Q: What does r²SCAN-D4//ωB97X-D3(BJ) give for gaseous Zr(CH2Ph)Cl3 (name: (benzyl)trichlorozirconium) (remark: not checked against measurements)?
A: The vertical ionization energy is 8.31 eV, the adiabatic ionization energy (AIE) including structural rearrangement of the cation is 7.44 eV, the vertical first electron affinity is 0.88 eV, the electron affinity (adiabatic, anion rearranged) is 1.39 eV and the E(neutral) − E(anion) at the rearranged anion geometry is 1.77 eV.